Simulation summary

rhombohedral Sn5Si8C (No. 160) by r²SCAN -> density of states within about 0.4 eV of the Fermi energy 0.143 states/eV per atom
monoclinic lead scandium niobate (No. 12) by MACE-MPA-0 (machine-learned potential) (remark: without LO-TO splitting) -> top zone-centre optical mode 744 1/cm
CuPt-ordered Ga2PAs (R3m), at 1.5 GPa by GLLB-SC -> reciprocal of the direction-averaged inverse hole effective mass 0.185 m_e
tetragonal silver thiophosphate (No. 121) by PET-OMat-S (machine-learned potential) -> bulk elastic modulus 53 GPa
Pb2STe (C2/m) by HSE -> E_f -0.5 eV/atom
monoclinic GaTa2Cl6 (No. 12), (001) plane strained biaxially by -1% by r2SCAN+rVV10 -> density of states within about 0.2 eV of the Fermi energy 0.109 states/eV per atom, ΔE vs. the undeformed cell 1.556 meV per atom, average in-plane stress (tensile positive) -0.857 GPa
Ga6NP5 (P3m1), -0.5% biaxial strain in the (0001) plane by r²SCAN -> ΔE vs. the undeformed cell 0.636 meV per atom, average in-plane stress (tensile positive) -1.072 GPa
orthorhombic AgNaSe (No. 67) by r²SCAN (remark: doubtful: it relaxed to a cell whose proportions differ from the given one's by over 8%) -> bulk elastic modulus 26 GPa
monoclinic ZnCu2GeS2Te2 (No. 5) by SevenNet-l3i5+D3(BJ) (machine-learned potential) -> bulk elastic modulus 65 GPa
monoclinic ordered Sc3Zr0.5Ti0.5O (No. 8) by r²SCAN -> average nearest-neighbor distance at the 12-coordinate Ti site 3.220 Å
CoCu5 (P2/m) by TM (remark: doubtful: it includes the strain energy of another functional's geometry) -> E_f 0.1 eV/atom
trigonal Hf3S5Te (No. 156) by r2SCAN+D3(BJ) -> volume per atom 23 A^3/atom
MgAlInGeO6 (R3), on the lattice of MgAlInSnO6 by HSE -> average nearest-neighbor distance ⟨dNN⟩ 1.966 Å, average nearest-neighbor distance at the 6-coordinate Ge site 1.942 Å
Al3GaS4F4 (P3m1) by rVV10 -> elastic constant C13 17.63 GPa, elastic constant C33 37.35 GPa, elastic constant C44 11.15 GPa, Poisson's ratio (Hill) 0.275
WCuAl (Imma) by EAM (force field) -> min. optical phonon freq. at Γ (imag. as negative) 47.63 1/cm
tetragonal InZr2Ge (No. 123) by DFT-LDA -> density of states within about 0.2 eV of the Fermi energy 0.416 states/eV per atom, Fermi-surface average of vF 5.528 10⁵ m/s
ordered SnS1.5Se0.5, freestanding sheet by HSEsol -> calculated bandgap energy 1.8 eV
tetragonal Ir2MoIn (No. 123) by GGA-PBEsol -> E_f -0.2 eV/atom
orthorhombic strontium metaniobate (No. 60) by MACE-MPA-0 (machine-learned potential) (remark: without LO-TO splitting) -> top zone-centre optical mode 863 1/cm
monoclinic Co2CuFeLa4Ge8 (No. 8), -4.5% biaxial (001) strain at constant perpendicular cell length by HSE -> density of states within about 0.4 eV of the Fermi energy 0.286 states/eV per atom, ΔE vs. the undeformed cell 60.80 meV per atom, average in-plane stress (tensile positive) -12.51 GPa
monoclinic ordered In0.6Al0.4Sb0.6As0.4 (No. 8), (001) plane strained biaxially by -1% by HSE -> volume per atom 29 A^3/atom
trigonal palladium metaarsenate (No. 162), (10-10) plane strained biaxially by +0.5% by r²SCAN -> calculated bandgap energy 0.0 eV
monoclinic PbH4 (No. 15) by SCAN+rVV10 -> volume per atom 15 A^3/atom
oxammite (C2H10N2O5) by DD-r2SCANH -> calculated minimum direct band gap 7.753 eV